1. Cs2Al2P2S [C2/m], (110) surface, 11.2 Å film: DFT (PBEsol) E<sub>surf</sub> 0.39 J/m^2